{"formula": "InP", "case": "interstitial Ni (Ni_i) diffusion, path: the lowest for long-range travel, charge 0", "xc": "DFT-HSE06", "remark": "the same calculation in r2SCAN missed its lab check", "lowest principal value of the elastic dipole difference, saddle point minus orientation-averaged ground state (positive = expansive) [eV]": -3.0, "intermediate principal value of the saddle-point elastic dipole tensor relative to the orientation-averaged ground state (positive = expansive) [eV]": -3.0, "largest principal value of the saddle-point elastic dipole tensor relative to the orientationally averaged ground-state dipole tensor (positive for lattice expansion) [eV]": 4.5}
{"formula": "gas-phase dissociative ionization e⁻ + Mo(CO)5(NMe3) → Mo(CO)4(NMe3)⁺ (rearranged) + CO + 2 e⁻", "xc": "PBE0-D3(BJ)//ωB97X-D3(BJ)", "remark": "not checked against measurements", "E_th (thermochemical, 0 K) [eV]": 8.74}
{"formula": "SiO2", "sg": "P41212", "case": "α-cristobalite structure, in shear on (011) along [100], other stresses relaxed", "xc": "DFT-PBEsol", "τ_true(γ = 21%) [GPa]": 6.52, "τ_true(γ = 24.5%) [GPa]": 7.56, "τ_true(γ = 28%) [GPa]": 8.61, "τ_true(γ = 31.5%) [GPa]": 9.71, "τ_true(γ = 35%) [GPa]": 10.9, "τ_true(γ = 38.5%) [GPa]": 12.2}
{"formula": "monoclinic ZrO2", "sg": "P21/c", "case": "Ti_Zr-Si_Zr pair, spin-1/2 center with charge -1 and roughly C1 symmetry", "xc": "DFT-HSE06", "total oxygen spin population [electrons]": 0.08, "total silicon spin population [electrons]": 0.00, "total titanium spin population [electrons]": 0.90, "total zirconium spin population [electrons]": 0.02}
{"formula": "baddeleyite-type HfO2", "case": "Si_Hf-Si_Hf pair, charge +1, spin 1/2, about C1 symmetry, nucleus: O with 3 Hf at 2.07 to 2.17 Å and 1 O at 2.13 Å, 2.13 Å from the atom with the most spin", "xc": "DFT-HSE06", "Fermi contact hyperfine coupling a_iso of ¹⁷O [MHz]": -75.4, "¹⁷O anisotropic HFCC A_aniso (A∥ = A_iso + 2A_aniso) [MHz]": -73.0, "eQV_zz/h at the ¹⁷O nucleus [MHz]": -6.13, "η": 0.05, "∫(ρ↑ − ρ↓) dV over the atom's Voronoi cell [electrons]": 0.445, "s-projected spin magnetization within the atom's PAW sphere [electrons]": 0.012}
{"formula": "SiH3N(CH3)2* dissociation into SiH2N(CH3)2* and H* on Si-terminated TaSi2(10-12) with 7.9 preadsorbed Br atoms per nm²", "case": "simulation cell of 1.53 nm² in the surface plane", "xc": "r2SCAN+rVV10//rev-vdW-DF2", "remark": "the same calculation in rev-vdW-DF2 missed its lab check on clean surfaces' barriers; the layer has a lower arrangement that the search missed; the surface itself rearranges; the layer rearranges into a higher form than its reference, and a lower one may exist; may include a further rebuilding of the surface; it binds differently on the clean surface", "ΔE_TS relative to the clean surface (gas-phase reference for both) [eV]": 2.66}
{"formula": "gaseous PhSH", "case": "name: benzenethiol", "xc": "binary-encounter-Bethe (BEB) theory on G0W0 levels//ωB97X-D3(BJ)", "remark": "not checked against measurements", "electron-impact ionisation rate coefficient for Maxwellian electrons at kT = 2 eV [m³/s]": 7.3e-16, "electron-impact ionisation rate coefficient for Maxwellian electrons at kT = 3 eV [m³/s]": 5e-15, "electron-impact ionisation rate coefficient for Maxwellian electrons at kT = 5 eV [m³/s]": 2.8e-14, "electron-impact ionisation rate coefficient for Maxwellian electrons at kT = 10 eV [m³/s]": 1.4e-13}
{"formula": "(111)-oriented SrF2 surface", "case": "reaction Sr* + 2 F* + 2 SiI4(g) → Sr vacancy + SrI2(g) + 2 SiFI3(g) at a top Sr atom (originally bonded to 7 F), lateral cell area of 1.29 nm²", "xc": "rev-vdW-DF2//r2SCAN+rVV10", "remark": "r2SCAN+rVV10 missed its lab check on which materials etch", "overall ΔE per removed atom [eV]": 4.74}
{"formula": "corundum-type Ga2O3", "case": "Sc_Ga center", "xc": "DD-RSH-CAM", "remark": "a further charge may be stable", "stable dopant charge state q (the only one) [e]": 0.00}
{"formula": "gaseous W(SiCl3)Br4", "xc": "ωB97M-V//ωB97X-D3(BJ)", "ground-state spin multiplicity": 2}
{"formula": "amorphous 3:1:1 indium-gallium-zinc oxide", "case": "In atom (bonded to 6 O; 3.24 Å from the defect) at an O vacancy holding one H (charge -1; as H on metal; the missing O was bonded to 2 In and 2 Zn; nearest metals Zn at 1.7 Å, In at 1.9 Å, Zn at 2.2 Å, In at 2.4 Å and Zn at 3.3 Å)", "xc": "DFT-r2SCAN", "remark": "such values missed their lab check, which had only other elements; a learned potential made the glass; it may ionize in a larger cell; metals trap two of the electrons, and in HSE06 such forms are almost never as stable as charge +1; the sign means little, as η is near 1", "nuclear quadrupole interaction constant C_Q(¹¹⁵In) [MHz]": -187, "quadrupole asymmetry parameter η": 0.94}
{"formula": "clean Mo(110) surface", "case": "band of the antisymmetric C-H stretch of CH3 bonded to Mo and Si (2 modes per cell) at the reacting site after the step SiHMe3 → SiMe3* + H*, lateral cell size 1.1 nm²", "xc": "rev-vdW-DF2", "remark": "not checked against measurements; the product may have lower forms", "infrared intensity per cell for polarization perpendicular to the surface [km/mol]": 0.0}
{"formula": "the gas-phase protolysis Ta(NH2)Br4 + NH3 → Ta(NH2)2Br3 + HBr", "xc": "ωB97M-V//ωB97X-D3(BJ)", "remark": "this method missed its lab check on transition metals' reaction enthalpies", "ΔH of reaction at 298 K [kJ mol⁻¹]": 34.9, "ΔG_rxn (100 °C, 1 bar) [kJ mol⁻¹]": 33.4, "ΔG_rxn (200 °C, 1 bar) [kJ mol⁻¹]": 32.4, "ΔG_rxn (300 °C, 1 bar) [kJ mol⁻¹]": 31.1, "ΔG_rxn (400 °C, 1 bar) [kJ mol⁻¹]": 29.6}
{"formula": "4H-SiC", "sg": "P63mc", "case": "As on Si's site next to interstitial C, in its lowest form at each charge", "xc": "DFT-HSE06", "remark": "the spin is unsure; the pair may not be bound; not checked against measurements", "charge-state +1 relaxation volume, Fermi level pinned to the valence band edge [Å^3]": 15.0, "relaxation volume at charge +1, Fermi level at the bottom of the conduction band [Å^3]": 15.4, "dE_f/dε_∥ ((001) biaxial strain, tension positive, charge state +1, E_F = E_VBM) [meV/%]": -449, "strain sensitivity of the defect formation energy under [100] uniaxial tensile stress, signed minimum over orientations (q = +1, Fermi level at VBM) [meV/%]": -229, "upper limit over orientations of the formation energy vs. tensile strain slope, uniaxial stress along [100], charge +1, Fermi energy at the valence band edge [meV/%]": -75}
{"formula": "bare Ge(100) slab with p(2×2) dimer buckling", "case": "surface Ge atom (bonded to 3 Ge, and to Hf of the adsorbate; 0.5 Å below the adsorbate-free surface's top heavy atom) beside intact adsorbed HfI4, adsorbate coverage of 0.78 per nm²", "xc": "PBEsol ΔSCF on r2SCAN+rVV10 geometries", "remark": "its lab check passed, but had no case like this; a 3p hole stands in for the 3d one", "Ge 3d5/2 core ionization energy (relative to the vacuum level of the surface with no adsorbate, calibrated using one experimental peak) [eV]": 33.57, "Ge 3d5/2 binding energy shift relative to the substrate peak [eV]": -0.25}
{"formula": "CrSi2", "sg": "P6222", "case": "C40 structure, in tension along [10-10], other stresses relaxed", "xc": "DFT-r2SCAN", "volume change at 15% tensile strain [%]": 9.2, "volume change at 16.2% tensile strain [%]": 9.9, "volume change at 17.5% tensile strain [%]": 10.5}
{"formula": "amorphous In-Zn oxide (In:Zn = 1:2)", "case": "O atom (of a hydroxyl; neighbours Zn at 2.02 Å (which has 4 O), In at 2.15 Å (6 O), In at 2.26 Å (6 O); H at 1.003 Å; 1.0 Å from the defect) at interstitial H (charge +1; as a hydroxyl; nearest metals Zn at 2.2 Å, Zn at 2.5 Å, In at 2.6 Å, In at 2.6 Å and In at 2.8 Å)", "xc": "HSE06 on r2SCAN geometries", "remark": "such values missed their lab check; a learned potential made the glass", "¹⁷O quadrupole coupling C_Q (eQV_zz/h) [MHz]": -4.17, "quadrupole asymmetry parameter η": 0.42}
{"formula": "cubic Y2O3", "sg": "Ia-3", "case": "V_Y center, Y site in a shell of 6 O, mean radius 2.28 Å, charge states +2 and +1 with net moments of 3 μB and 2 μB respectively", "xc": "DD-r2SCAN", "remark": "the spin is unsure; such values missed their lab check", "vertical transition energy for radiative electron capture, initial charge state +2 [eV]": 3.93, "vertical photoionization energy for electron emission from charge state +1 [eV]": 6.66}
{"formula": "Nb-doped rutile GeO2 (P42/mnm) with 4.17% of the Ge sites substituted (1.5×10²¹ cm⁻³)", "case": "neutral dopants in a periodic supercell, undoped r2SCAN lattice parameters, without SOC", "xc": "HSE06 on r2SCAN geometries", "remark": "not checked against measurements", "band center of the lowest minority-spin Nb d-derived CB state above the valence-band maximum [eV]": 5.61, "bottom of the lowest-lying minority-spin niobium d band in the conduction band above the valence-band edge [eV]": 5.49, "top of the lowest spin-minority Nb d-derived band in the CB, measured from the VBM [eV]": 5.67, "filling fraction of the lowest-lying minority-spin Nb d state in the conduction band [%]": 0.0, "percentage of the lowest minority-spin Nb d level in the conduction band residing on Nb [%]": 66}
{"formula": "polar orthorhombic (Pca21) Hf0.5Zr0.5O2 with Ba on 6.25% of the cation sites and W on 6.25% of the cation sites", "case": "stress-free, one quasi-random Hf14Zr14Ba2W2O64 cell", "xc": "DFT-r2SCAN", "average low-frequency dielectric constant at constant strain": 31.5, "long-axis (a) static dielectric constant, strain-clamped": 23.5, "b-axis static k value at fixed strain": 35.6, "low-frequency dielectric constant along [001], the polar axis, at constant strain": 35.6}
{"formula": "gas-phase reaction InCl2(O2CH) → InCl2 + O2CH", "xc": "a collision-limit estimate on CCSD(T)//PBE0-D3(BJ)", "remark": "not checked against measurements; a large T1 diagnostic; the program warned about an electronic state", "log₁₀ of the upper-bound high-pressure-limit rate coefficient in s⁻¹ at 200 °C": -25.0, "log₁₀ of the upper-bound high-pressure-limit rate coefficient in s⁻¹ at 300 °C": -17.2, "log₁₀ of the upper-bound high-pressure-limit rate coefficient in s⁻¹ at 400 °C": -11.7}
{"formula": "Si-terminated hexagonal MoSi2(10-11) with Sn in place of one Si atom 0.6 Å below the surface", "xc": "rev-vdW-DF2", "perpendicular height of tin measured from the outermost atoms of the clean surface [angstrom]": 0.02, "off-site displacement of Sn [angstrom]": 0.60, "Sn–Si NN distance [angstrom]": 2.74, "Sn–Mo NN distance [angstrom]": 2.85, "Sn Bader charge [e]": 0.20, "maximal displacement magnitude among host atoms [angstrom]": 0.12}
{"formula": "perovskite cell of 8 BaTiO3 units with co-substitution of 1 Ba by Bi and 1 Ti by Sc", "case": "SQS, no configurational averaging, zero stress, space group: R3m", "xc": "DFT-PBEsol", "remark": "not checked against measurements", "lowest optical phonon frequency at q = 0 (40-atom cell, no non-analytic correction) [cm⁻¹]": 40, "highest optical phonon frequency at q = 0 (40-atom cell, no non-analytical correction) [cm⁻¹]": 777}
{"formula": "vacant O site near the interface of SiO2 on both polar faces of GaN", "case": "GaN(000-1)/a-SiO2, N face, interface 2, distance 1.4 Å into a-SiO2", "xc": "DFT-r2SCAN", "remark": "one site in one model; shallow levels aren't counted; includes a wider rearrangement of the stack", "charge state with minimum formation energy at the GaN VBM [e]": 2, "equilibrium charge state with E_F at the conduction band edge of GaN [e]": 0.00}